Relaxed structures from a DFT study of Al substituting for Mo at the coincidence interface of tetragonal MoSi2(110) with Ta-terminated WC-type TaN(0001)

They can include metastable forms and reference structures, such as a clean host or a free molecule. Learned potentials proposed many of the starting structures, and made any amorphous part.

A periodic cell (AlMo23N27Si48Ta36), relaxed in r2SCAN with the first 30 atoms held:
135
Lattice="9.0347 0 0 4.4959 7.8367 0 -0.1181 0.2051 24.6637" pbc="T T T"
Si 6.396 1.415 0.064
Si 6.456 6.654 0.063
N 3.025 5.264 20.648
N 9.002 5.301 20.585
N 1.533 2.676 20.651
N 4.552 2.669 20.668
N 7.564 2.652 20.658
N 6.036 5.262 20.691
N 4.522 7.891 20.704
N 7.547 7.896 20.689
N 10.575 7.888 20.663
Ta 10.449 4.485 22.004
Ta 9.118 1.787 22.111
Ta 3.07 1.867 22.112
Ta 4.491 4.326 22.139
Ta 7.537 4.374 22.051
Ta 9.072 7.039 22.062
Ta 12.073 6.965 22.113
Ta 6.097 1.79 22.206
Ta 6.049 6.993 22.217
Si 8.618 5.545 24.273
Si 1.763 1.58 24.407
Si 4.114 2.877 24.397
Si 8.509 3.006 24.384
Si 4.082 5.661 24.409
Si 10.723 6.897 24.375
Mo 4.014 0.326 24.519
Mo 8.524 0.362 24.508
Mo 10.94 4.186 24.495
Mo 6.291 4.3 24.497
Si 9.833 3.373 2.023
Si 5.268 0.737 2.136
Si 0.768 0.759 2.069
Mo 3.039 2.052 2.087
Mo 7.564 2.08 2.093
Si 5.295 3.381 2.067
Si 3.031 4.667 2.05
Si 7.552 4.677 2.06
Mo 5.273 5.982 2.103
Mo 9.811 5.971 2.063
Si 7.566 7.297 2.141
Si 12.053 7.289 2.067
Mo 8.684 0.077 4.344
Si 1.922 1.396 4.323
Si 4.148 2.683 4.325
Mo 6.423 3.997 4.343
Mo 10.937 3.996 4.347
Si 8.692 5.3 4.33
Si 10.917 6.592 4.327
Mo 4.174 0.069 4.366
Si 6.446 1.393 4.354
Si 8.678 2.687 4.354
Si 4.162 5.304 4.356
Si 6.394 6.595 4.359
Si 0.765 0.69 6.565
Si 5.289 0.694 6.622
Mo 3.038 2.006 6.609
Mo 7.557 2.005 6.614
Si 5.309 3.322 6.566
Si 9.824 3.318 6.617
Si 3.016 4.608 6.617
Si 7.53 4.608 6.612
Mo 5.282 5.925 6.616
Mo 9.8 5.924 6.613
Si 7.55 7.236 6.622
Si 12.073 7.24 6.606
Si 1.87 1.301 8.773
Si 4.214 2.656 8.799
Mo 6.414 3.933 8.849
Si 8.701 5.257 8.826
Si 10.897 6.529 8.82
Si 6.431 1.328 8.893
Si 8.678 2.625 8.904
Mo 10.95 3.905 8.919
Si 4.165 5.241 8.895
Si 6.408 6.546 8.905
Mo 8.65 7.878 8.913
Mo 13.194 7.859 8.854
Al 3.033 1.963 10.796
Si 7.557 4.576 10.889
Si 12.028 7.164 10.879
Mo 7.545 1.955 11.138
Mo 5.301 5.848 11.143
Mo 9.785 5.863 11.09
Si 5.368 0.538 11.325
Si 0.714 0.578 11.327
Si 5.339 3.254 11.344
Si 9.73 3.336 11.346
Si 2.985 4.699 11.324
Si 7.585 7.092 11.349
Ta 7.55 4.489 13.427
Ta 12.088 7.11 13.415
Ta 3.063 1.848 13.486
Ta 4.498 4.472 13.547
Ta 6.029 1.848 13.554
Ta 9.086 1.868 13.554
Ta 10.612 4.457 13.562
Ta 6.028 7.124 13.56
Ta 9.072 7.133 13.563
N 1.547 2.715 14.976
N 4.54 2.721 14.98
N 7.561 2.723 14.951
N 3.045 5.341 14.985
N 6.044 5.338 14.952
N 9.06 5.339 14.952
N 4.533 7.951 14.975
N 7.542 7.955 14.981
N 10.568 7.952 14.985
Ta 3.045 1.839 16.388
Ta 6.057 1.842 16.394
Ta 9.066 1.841 16.389
Ta 4.545 4.452 16.39
Ta 7.553 4.454 16.355
Ta 10.564 4.455 16.379
Ta 6.041 7.062 16.397
Ta 9.054 7.063 16.386
Ta 12.066 7.066 16.373
N 1.537 2.691 17.813
N 4.548 2.692 17.828
N 7.555 2.696 17.814
N 3.036 5.315 17.812
N 6.044 5.312 17.819
N 9.047 5.308 17.797
N 4.53 7.915 17.824
N 7.537 7.923 17.823
N 10.563 7.923 17.819
Ta 9.068 1.809 19.249
Ta 7.541 4.426 19.221
Ta 10.554 4.426 19.218
Ta 9.043 7.042 19.231
Ta 12.064 7.032 19.248
Ta 3.04 1.809 19.257
Ta 6.059 1.807 19.266
Ta 4.538 4.424 19.258
Ta 6.036 7.036 19.277

A periodic cell (AlMo23N27Si48Ta36), relaxed in r2SCAN with the first 30 atoms held:
135
Lattice="9.0347 0 0 4.4959 7.8367 0 -0.1181 0.2051 24.6637" pbc="T T T"
Si 6.396 1.415 0.064
Si 6.456 6.654 0.063
N 3.025 5.264 20.648
N 9.002 5.301 20.585
N 1.533 2.676 20.651
N 4.552 2.669 20.668
N 7.564 2.652 20.658
N 6.036 5.262 20.691
N 4.522 7.891 20.704
N 7.547 7.896 20.689
N 10.575 7.888 20.663
Ta 10.449 4.485 22.004
Ta 9.118 1.787 22.111
Ta 3.07 1.867 22.112
Ta 4.491 4.326 22.139
Ta 7.537 4.374 22.051
Ta 9.072 7.039 22.062
Ta 12.073 6.965 22.113
Ta 6.097 1.79 22.206
Ta 6.049 6.993 22.217
Si 8.618 5.545 24.273
Si 1.763 1.58 24.407
Si 4.114 2.877 24.397
Si 8.509 3.006 24.384
Si 4.082 5.661 24.409
Si 10.723 6.897 24.375
Mo 4.014 0.326 24.519
Mo 8.524 0.362 24.508
Mo 10.94 4.186 24.495
Mo 6.291 4.3 24.497
Si 9.821 3.411 2.026
Si 0.759 0.798 2.071
Si 5.256 0.779 2.139
Mo 3.029 2.092 2.092
Mo 7.552 2.118 2.095
Si 5.284 3.418 2.07
Si 3.019 4.705 2.05
Si 7.54 4.713 2.064
Mo 5.261 6.022 2.106
Mo 9.8 6.009 2.067
Si 7.554 7.339 2.141
Si 12.044 7.329 2.075
Si 1.901 1.472 4.339
Si 4.126 2.757 4.343
Mo 10.915 4.071 4.35
Si 8.671 5.376 4.333
Si 10.895 6.668 4.332
Mo 4.153 0.146 4.368
Mo 8.664 0.156 4.358
Si 6.424 1.469 4.361
Si 8.658 2.762 4.358
Mo 6.402 4.069 4.354
Si 4.141 5.378 4.351
Si 6.373 6.672 4.357
Si 0.75 0.812 6.603
Si 5.247 0.805 6.635
Mo 3.013 2.113 6.622
Mo 7.522 2.118 6.645
Si 5.265 3.427 6.603
Si 9.798 3.428 6.626
Si 2.981 4.713 6.607
Si 7.505 4.721 6.6
Mo 5.257 6.034 6.623
Mo 9.767 6.041 6.606
Si 12.04 7.35 6.599
Si 7.526 7.358 6.617
Si 4.096 5.391 8.845
Si 8.659 5.399 8.841
Si 6.377 6.703 8.815
Si 10.854 6.68 8.824
Mo 4.102 0.168 8.926
Mo 8.677 0.156 8.89
Si 1.878 1.497 8.928
Si 6.375 1.466 8.893
Si 4.12 2.783 8.908
Si 8.653 2.772 8.894
Mo 6.365 4.1 8.901
Mo 10.896 4.093 8.859
Si 7.59 4.685 10.932
Si 11.92 7.375 10.911
Mo 7.522 2.064 11.094
Mo 2.979 2.269 11.116
Al 5.212 5.936 11.144
Mo 9.734 6.011 11.099
Si 0.757 0.738 11.236
Si 5.37 3.315 11.232
Si 9.718 3.422 11.24
Si 5.255 0.736 11.315
Si 2.906 4.828 11.256
Si 7.584 7.497 11.417
Ta 4.506 4.408 13.443
Ta 7.605 4.406 13.428
Ta 12.076 7.043 13.434
Ta 9.13 1.833 13.515
Ta 10.649 4.38 13.531
Ta 6.023 7.003 13.519
Ta 3.106 1.654 13.606
Ta 6.068 1.856 13.553
Ta 9.091 7.026 13.582
N 7.581 2.642 14.946
N 6.056 5.265 14.923
N 1.571 2.648 14.978
N 4.549 2.664 14.988
N 3.049 5.287 14.957
N 9.084 5.275 14.954
N 7.553 7.831 15.03
N 4.545 7.896 14.952
N 10.591 7.896 14.959
Ta 3.055 1.781 16.409
Ta 6.064 1.792 16.39
Ta 9.081 1.788 16.379
Ta 4.551 4.401 16.366
Ta 7.564 4.396 16.354
Ta 10.576 4.399 16.37
Ta 6.046 7.003 16.391
Ta 9.063 7.005 16.397
Ta 12.079 7.016 16.366
N 1.54 2.657 17.815
N 4.558 2.662 17.827
N 7.562 2.658 17.809
N 3.046 5.277 17.8
N 6.046 5.273 17.809
N 9.055 5.268 17.795
N 4.539 7.881 17.818
N 7.539 7.88 17.832
N 10.571 7.89 17.816
Ta 9.071 1.789 19.247
Ta 7.544 4.405 19.219
Ta 10.559 4.406 19.215
Ta 9.047 7.022 19.233
Ta 12.068 7.013 19.244
Ta 3.043 1.79 19.261
Ta 6.063 1.789 19.264
Ta 4.541 4.406 19.252
Ta 6.038 7.016 19.276

A periodic cell (AlMo23N27Si48Ta36), relaxed in r2SCAN with the first 30 atoms held:
135
Lattice="9.0347 0 0 4.4959 7.8367 0 -0.1181 0.2051 24.6637" pbc="T T T"
Si 6.396 1.415 0.064
Si 6.456 6.654 0.063
N 3.025 5.264 20.648
N 9.002 5.301 20.585
N 1.533 2.676 20.651
N 4.552 2.669 20.668
N 7.564 2.652 20.658
N 6.036 5.262 20.691
N 4.522 7.891 20.704
N 7.547 7.896 20.689
N 10.575 7.888 20.663
Ta 10.449 4.485 22.004
Ta 9.118 1.787 22.111
Ta 3.07 1.867 22.112
Ta 4.491 4.326 22.139
Ta 7.537 4.374 22.051
Ta 9.072 7.039 22.062
Ta 12.073 6.965 22.113
Ta 6.097 1.79 22.206
Ta 6.049 6.993 22.217
Si 8.618 5.545 24.273
Si 1.763 1.58 24.407
Si 4.114 2.877 24.397
Si 8.509 3.006 24.384
Si 4.082 5.661 24.409
Si 10.723 6.897 24.375
Mo 4.014 0.326 24.519
Mo 8.524 0.362 24.508
Mo 10.94 4.186 24.495
Mo 6.291 4.3 24.497
Si 9.834 3.417 2.027
Si 0.772 0.803 2.071
Si 5.268 0.783 2.14
Mo 3.043 2.098 2.09
Mo 7.565 2.124 2.091
Si 5.296 3.424 2.072
Si 3.033 4.712 2.05
Si 7.553 4.721 2.063
Mo 5.275 6.027 2.107
Mo 9.814 6.016 2.065
Si 7.565 7.343 2.142
Si 12.058 7.334 2.077
Si 1.925 1.481 4.343
Si 4.149 2.768 4.34
Si 8.683 2.772 4.346
Mo 10.94 4.083 4.348
Si 8.694 5.387 4.336
Si 10.921 6.678 4.329
Mo 4.176 0.156 4.365
Mo 8.691 0.163 4.354
Si 6.45 1.481 4.36
Mo 6.424 4.083 4.351
Si 4.166 5.391 4.364
Si 6.397 6.684 4.364
Si 0.782 0.83 6.61
Si 5.28 0.819 6.621
Mo 3.044 2.125 6.617
Mo 7.56 2.129 6.621
Si 5.299 3.442 6.599
Si 9.835 3.445 6.615
Si 3.02 4.731 6.62
Si 7.538 4.736 6.599
Mo 5.289 6.055 6.641
Mo 9.801 6.057 6.602
Si 7.556 7.373 6.63
Si 12.077 7.365 6.603
Si 6.432 1.487 8.811
Mo 10.94 4.108 8.846
Si 8.698 5.426 8.822
Si 10.909 6.691 8.832
Mo 4.198 0.217 8.919
Mo 8.695 0.198 8.902
Si 1.919 1.506 8.929
Si 4.158 2.807 8.906
Si 8.694 2.815 8.889
Mo 6.413 4.088 8.877
Si 4.155 5.404 8.886
Si 6.423 6.73 8.902
Si 7.541 4.891 10.922
Si 12.05 7.256 10.928
Mo 3.022 2.278 11.119
Mo 5.303 6.038 11.115
Mo 9.79 6.025 11.089
Al 7.602 2.126 11.156
Si 5.384 3.47 11.207
Si 9.755 3.478 11.204
Si 0.846 0.741 11.273
Si 5.192 0.694 11.316
Si 2.996 4.814 11.251
Si 7.529 7.415 11.398
Ta 7.533 4.412 13.42
Ta 9.083 1.82 13.479
Ta 6.023 1.851 13.454
Ta 4.438 4.377 13.494
Ta 10.624 4.375 13.519
Ta 12.052 6.997 13.453
Ta 3.036 1.64 13.616
Ta 5.986 6.985 13.594
Ta 9.064 7.007 13.586
N 7.543 2.652 14.928
N 6.027 5.258 14.946
N 9.046 5.258 14.948
N 1.536 2.635 14.968
N 4.527 2.641 14.968
N 3.027 5.266 14.959
N 7.529 7.821 15.04
N 4.513 7.875 14.967
N 10.545 7.885 14.962
Ta 3.032 1.77 16.409
Ta 6.044 1.779 16.369
Ta 9.052 1.778 16.372
Ta 4.533 4.385 16.373
Ta 7.54 4.386 16.353
Ta 10.551 4.386 16.365
Ta 6.025 6.994 16.412
Ta 9.042 6.995 16.399
Ta 12.052 7.011 16.37
N 1.521 2.649 17.811
N 7.545 2.647 17.803
N 4.546 2.651 17.824
N 3.027 5.27 17.801
N 6.033 5.262 17.816
N 9.04 5.258 17.794
N 4.52 7.878 17.822
N 7.527 7.875 17.837
N 10.555 7.886 17.813
Ta 9.062 1.786 19.245
Ta 7.537 4.4 19.22
Ta 10.55 4.402 19.214
Ta 9.039 7.019 19.233
Ta 12.059 7.009 19.245
Ta 3.035 1.787 19.261
Ta 6.055 1.786 19.26
Ta 4.534 4.401 19.253
Ta 6.03 7.012 19.281

A periodic cell (AlMo23N27Si48Ta36), relaxed in r2SCAN with the first 30 atoms held:
135
Lattice="9.0347 0 0 4.4959 7.8367 0 -0.1181 0.2051 24.6637" pbc="T T T"
Si 6.396 1.415 0.064
Si 6.456 6.654 0.063
N 3.025 5.264 20.648
N 9.002 5.301 20.585
N 1.533 2.676 20.651
N 4.552 2.669 20.668
N 7.564 2.652 20.658
N 6.036 5.262 20.691
N 4.522 7.891 20.704
N 7.547 7.896 20.689
N 10.575 7.888 20.663
Ta 10.449 4.485 22.004
Ta 9.118 1.787 22.111
Ta 3.07 1.867 22.112
Ta 4.491 4.326 22.139
Ta 7.537 4.374 22.051
Ta 9.072 7.039 22.062
Ta 12.073 6.965 22.113
Ta 6.097 1.79 22.206
Ta 6.049 6.993 22.217
Si 8.618 5.545 24.273
Si 1.763 1.58 24.407
Si 4.114 2.877 24.397
Si 8.509 3.006 24.384
Si 4.082 5.661 24.409
Si 10.723 6.897 24.375
Mo 4.014 0.326 24.519
Mo 8.524 0.362 24.508
Mo 10.94 4.186 24.495
Mo 6.291 4.3 24.497
Si 9.842 3.411 2.03
Si 0.78 0.798 2.071
Si 5.277 0.778 2.141
Mo 3.051 2.092 2.086
Mo 7.573 2.118 2.088
Si 5.305 3.419 2.074
Si 3.04 4.706 2.05
Si 7.562 4.715 2.063
Mo 5.282 6.02 2.104
Mo 9.821 6.01 2.062
Si 7.574 7.337 2.142
Si 12.065 7.328 2.078
Mo 8.704 0.153 4.348
Si 1.94 1.471 4.341
Si 4.164 2.757 4.34
Mo 6.441 4.07 4.346
Mo 10.957 4.069 4.344
Si 8.713 5.377 4.339
Si 10.933 6.666 4.335
Mo 4.19 0.149 4.362
Si 6.463 1.468 4.358
Si 8.698 2.762 4.353
Si 4.181 5.379 4.363
Si 6.413 6.672 4.36
Si 0.806 0.808 6.601
Si 5.311 0.804 6.624
Mo 3.064 2.119 6.629
Mo 7.585 2.113 6.609
Si 5.326 3.427 6.6
Si 9.853 3.432 6.618
Si 3.039 4.719 6.618
Si 7.559 4.718 6.604
Mo 5.314 6.036 6.615
Mo 9.827 6.037 6.603
Si 7.576 7.349 6.622
Si 12.103 7.351 6.608
Mo 6.449 4.067 8.846
Si 10.932 6.684 8.843
Mo 4.208 0.181 8.886
Mo 8.742 0.161 8.861
Si 1.952 1.478 8.921
Si 6.462 1.467 8.869
Si 4.208 2.785 8.897
Si 8.712 2.768 8.878
Mo 10.972 4.101 8.9
Si 4.212 5.384 8.878
Si 8.721 5.402 8.868
Si 6.463 6.692 8.897
Si 7.583 4.74 10.926
Si 12.104 7.349 10.901
Mo 7.584 2.056 11.105
Mo 3.097 2.261 11.101
Mo 5.366 6.006 11.122
Si 5.267 0.741 11.216
Si 9.804 3.336 11.221
Si 5.442 3.416 11.231
Si 3.085 4.78 11.228
Al 9.825 5.945 11.181
Si 0.842 0.735 11.295
Si 7.558 7.475 11.386
Ta 7.475 4.393 13.44
Ta 12.068 7.022 13.42
Ta 5.975 1.806 13.508
Ta 9.04 1.847 13.543
Ta 4.435 4.381 13.501
Ta 10.566 4.404 13.471
Ta 9.033 7.007 13.55
Ta 2.996 1.643 13.603
Ta 5.987 7.003 13.588
N 7.521 2.637 14.943
N 3.016 5.277 14.949
N 9.024 5.257 14.94
N 4.502 2.645 14.969
N 1.52 2.651 14.981
N 6.003 5.261 14.955
N 7.513 7.829 15.04
N 4.491 7.884 14.96
N 10.543 7.901 14.951
Ta 3.017 1.776 16.408
Ta 6.028 1.784 16.38
Ta 9.043 1.786 16.385
Ta 4.517 4.392 16.374
Ta 7.526 4.39 16.358
Ta 10.539 4.397 16.359
Ta 6.014 6.999 16.412
Ta 9.031 6.999 16.388
Ta 12.039 7.014 16.362
N 1.515 2.657 17.813
N 4.535 2.655 17.826
N 7.535 2.654 17.81
N 3.016 5.274 17.797
N 6.024 5.267 17.818
N 9.034 5.266 17.792
N 4.511 7.878 17.823
N 7.52 7.876 17.835
N 10.544 7.885 17.811
Ta 9.058 1.788 19.248
Ta 7.533 4.403 19.221
Ta 10.545 4.405 19.213
Ta 9.034 7.02 19.231
Ta 12.054 7.011 19.244
Ta 3.031 1.789 19.261
Ta 6.05 1.787 19.262
Ta 4.528 4.403 19.253
Ta 6.026 7.014 19.281

A periodic cell (AlMo23N27Si48Ta36), relaxed in r2SCAN with the first 30 atoms held:
135
Lattice="9.0347 0 0 4.4959 7.8367 0 -0.1181 0.2051 24.6637" pbc="T T T"
Si 6.396 1.415 0.064
Si 6.456 6.654 0.063
N 3.025 5.264 20.648
N 9.002 5.301 20.585
N 1.533 2.676 20.651
N 4.552 2.669 20.668
N 7.564 2.652 20.658
N 6.036 5.262 20.691
N 4.522 7.891 20.704
N 7.547 7.896 20.689
N 10.575 7.888 20.663
Ta 10.449 4.485 22.004
Ta 9.118 1.787 22.111
Ta 3.07 1.867 22.112
Ta 4.491 4.326 22.139
Ta 7.537 4.374 22.051
Ta 9.072 7.039 22.062
Ta 12.073 6.965 22.113
Ta 6.097 1.79 22.206
Ta 6.049 6.993 22.217
Si 8.618 5.545 24.273
Si 1.763 1.58 24.407
Si 4.114 2.877 24.397
Si 8.509 3.006 24.384
Si 4.082 5.661 24.409
Si 10.723 6.897 24.375
Mo 4.014 0.326 24.519
Mo 8.524 0.362 24.508
Mo 10.94 4.186 24.495
Mo 6.291 4.3 24.497
Si 9.832 3.411 2.016
Si 3.032 4.707 2.04
Si 0.771 0.797 2.064
Si 5.266 0.778 2.137
Mo 3.042 2.089 2.089
Mo 7.564 2.118 2.09
Si 5.294 3.418 2.064
Si 7.552 4.715 2.054
Mo 5.273 6.021 2.104
Mo 9.81 6.013 2.065
Si 7.565 7.338 2.138
Si 12.056 7.328 2.068
Mo 8.687 0.154 4.344
Si 1.918 1.472 4.325
Si 4.147 2.761 4.327
Si 8.68 2.761 4.341
Mo 6.421 4.07 4.341
Mo 10.938 4.071 4.327
Si 4.163 5.38 4.349
Si 8.688 5.374 4.316
Si 10.921 6.67 4.314
Mo 4.172 0.148 4.383
Si 6.448 1.471 4.353
Si 6.391 6.671 4.356
Si 0.782 0.814 6.587
Si 5.292 0.813 6.622
Mo 3.032 2.129 6.62
Mo 7.564 2.119 6.606
Si 5.294 3.427 6.582
Si 9.833 3.439 6.575
Si 3.003 4.718 6.577
Si 7.535 4.72 6.585
Mo 5.281 6.03 6.61
Mo 9.8 6.036 6.585
Si 12.074 7.349 6.588
Si 7.538 7.35 6.624
Si 8.672 5.433 8.805
Si 10.889 6.708 8.801
Mo 4.167 0.177 8.879
Mo 8.71 0.159 8.856
Si 1.936 1.427 8.923
Si 6.433 1.464 8.876
Si 4.211 2.735 8.893
Si 8.652 2.74 8.885
Mo 6.421 4.07 8.851
Si 4.197 5.397 8.875
Si 6.415 6.691 8.896
Al 10.951 4.053 9.058
Si 7.571 4.784 10.909
Si 12.02 7.329 10.895
Mo 7.536 2.061 11.099
Mo 3.001 2.326 11.069
Mo 5.319 6.01 11.12
Mo 9.803 5.998 11.054
Si 5.401 3.409 11.243
Si 0.81 0.747 11.291
Si 5.267 0.712 11.266
Si 9.651 3.405 11.399
Si 3.026 4.869 11.351
Si 7.544 7.406 11.376
Ta 7.516 4.409 13.425
Ta 12.072 7.036 13.426
Ta 6.02 1.825 13.522
Ta 4.451 4.385 13.514
Ta 10.638 4.396 13.546
Ta 3.04 1.642 13.585
Ta 9.063 1.818 13.564
Ta 5.984 7.009 13.587
Ta 9.077 7.018 13.561
N 7.543 2.647 14.945
N 9.048 5.266 14.948
N 1.54 2.644 14.979
N 4.519 2.649 14.982
N 3.038 5.286 14.975
N 6.024 5.269 14.953
N 7.534 7.832 15.028
N 4.519 7.887 14.987
N 10.553 7.896 14.968
Ta 3.035 1.778 16.408
Ta 6.043 1.787 16.389
Ta 9.06 1.787 16.394
Ta 4.535 4.395 16.383
Ta 7.544 4.396 16.357
Ta 10.555 4.397 16.373
Ta 6.031 7.003 16.414
Ta 9.046 7.003 16.394
Ta 12.056 7.016 16.374
N 1.528 2.656 17.818
N 4.546 2.657 17.83
N 7.546 2.657 17.813
N 3.03 5.277 17.807
N 6.036 5.27 17.82
N 9.042 5.267 17.795
N 4.524 7.88 17.829
N 7.53 7.88 17.835
N 10.556 7.889 17.817
Ta 7.538 4.404 19.222
Ta 10.551 4.406 19.218
Ta 9.04 7.021 19.234
Ta 12.06 7.012 19.249
Ta 3.037 1.789 19.263
Ta 6.055 1.788 19.266
Ta 9.064 1.789 19.252
Ta 4.534 4.404 19.257
Ta 6.032 7.015 19.283

A periodic cell (AlMo23N27Si48Ta36), relaxed in r2SCAN with the first 30 atoms held:
135
Lattice="9.0347 0 0 4.4959 7.8367 0 -0.1181 0.2051 24.6637" pbc="T T T"
Si 6.396 1.415 0.064
Si 6.456 6.654 0.063
N 3.025 5.264 20.648
N 9.002 5.301 20.585
N 1.533 2.676 20.651
N 4.552 2.669 20.668
N 7.564 2.652 20.658
N 6.036 5.262 20.691
N 4.522 7.891 20.704
N 7.547 7.896 20.689
N 10.575 7.888 20.663
Ta 10.449 4.485 22.004
Ta 9.118 1.787 22.111
Ta 3.07 1.867 22.112
Ta 4.491 4.326 22.139
Ta 7.537 4.374 22.051
Ta 9.072 7.039 22.062
Ta 12.073 6.965 22.113
Ta 6.097 1.79 22.206
Ta 6.049 6.993 22.217
Si 8.618 5.545 24.273
Si 1.763 1.58 24.407
Si 4.114 2.877 24.397
Si 8.509 3.006 24.384
Si 4.082 5.661 24.409
Si 10.723 6.897 24.375
Mo 4.014 0.326 24.519
Mo 8.524 0.362 24.508
Mo 10.94 4.186 24.495
Mo 6.291 4.3 24.497
Si 9.832 3.403 2.019
Si 3.03 4.697 2.045
Si 0.77 0.791 2.062
Si 5.265 0.77 2.128
Mo 3.038 2.087 2.087
Mo 7.563 2.111 2.089
Si 5.293 3.411 2.062
Si 7.551 4.706 2.053
Mo 5.271 6.013 2.103
Mo 9.813 5.999 2.063
Si 7.564 7.33 2.13
Si 12.055 7.32 2.065
Mo 4.172 0.132 4.344
Mo 8.686 0.14 4.342
Si 1.92 1.453 4.323
Si 6.444 1.454 4.343
Si 4.148 2.742 4.325
Si 8.675 2.745 4.346
Mo 6.419 4.055 4.339
Si 8.687 5.359 4.313
Si 6.393 6.657 4.347
Si 10.92 6.655 4.31
Mo 10.938 4.053 4.362
Si 4.164 5.366 4.351
Si 0.781 0.792 6.583
Si 5.276 0.773 6.577
Mo 3.042 2.085 6.618
Mo 7.54 2.09 6.605
Si 5.291 3.404 6.581
Si 9.815 3.398 6.613
Si 3.025 4.701 6.611
Si 7.53 4.698 6.578
Mo 5.295 6.023 6.607
Mo 9.798 6.017 6.58
Si 7.564 7.33 6.58
Si 12.072 7.328 6.581
Mo 6.407 4.058 8.848
Si 8.709 5.341 8.794
Si 10.919 6.622 8.793
Mo 8.691 0.147 8.853
Si 1.871 1.513 8.918
Si 6.436 1.467 8.866
Si 8.66 2.75 8.89
Si 4.134 2.818 8.897
Mo 10.921 4.072 8.852
Si 4.159 5.377 8.89
Si 6.377 6.673 8.874
Al 4.137 0.178 9.07
Si 7.546 4.802 10.898
Si 11.985 7.345 10.889
Mo 9.75 6.046 11.05
Mo 7.521 2.062 11.112
Mo 3.009 2.244 11.078
Mo 5.308 6.014 11.117
Si 5.39 3.398 11.236
Si 9.71 3.427 11.22
Si 2.986 4.837 11.232
Si 0.791 0.722 11.271
Si 5.246 0.719 11.444
Si 7.525 7.403 11.538
Ta 7.528 4.449 13.416
Ta 12.078 7.065 13.414
Ta 9.086 1.863 13.525
Ta 4.438 4.41 13.49
Ta 10.637 4.381 13.499
Ta 3.063 1.645 13.601
Ta 6.043 1.873 13.567
Ta 5.962 7.02 13.615
Ta 9.108 7.012 13.609
N 7.563 2.664 14.946
N 1.547 2.657 14.981
N 4.527 2.67 14.991
N 3.033 5.29 14.96
N 6.025 5.28 14.956
N 9.057 5.271 14.957
N 7.539 7.839 15.04
N 4.513 7.913 14.985
N 10.564 7.918 14.986
Ta 3.038 1.788 16.413
Ta 6.048 1.801 16.401
Ta 9.065 1.799 16.388
Ta 4.535 4.406 16.379
Ta 7.548 4.407 16.358
Ta 10.559 4.406 16.365
Ta 6.032 7.014 16.42
Ta 9.05 7.013 16.408
Ta 12.058 7.028 16.372
N 1.529 2.664 17.816
N 4.547 2.666 17.834
N 7.552 2.665 17.815
N 3.03 5.283 17.803
N 6.037 5.276 17.821
N 9.045 5.271 17.797
N 4.524 7.889 17.829
N 7.531 7.888 17.841
N 10.561 7.895 17.823
Ta 7.539 4.408 19.223
Ta 10.553 4.409 19.216
Ta 9.041 7.025 19.238
Ta 12.061 7.016 19.249
Ta 3.037 1.794 19.265
Ta 6.057 1.792 19.269
Ta 9.065 1.793 19.251
Ta 4.535 4.408 19.257
Ta 6.033 7.019 19.284
